Simulation summary

| crystal | space group | theory | result |
|---|---|---|---|
| orthorhombic Sc$_8$Co$_2$Ag | Imm2 | r2SCAN meta-GGA | Sc–Co nearest-neighbor distance 2.53 angstrom; Sc–Ag nearest-neighbor distance 2.67 angstrom |
| orthorhombic Ca$_2$PdPt$_2$ | Immm | r2SCAN meta-GGA | smallest platinum–platinum separation d$_{min}$ 2.62 angstrom; Pd–Pt nearest-neighbor distance 2.66 angstrom; Ca–Pt nearest-neighbor distance 2.93 angstrom |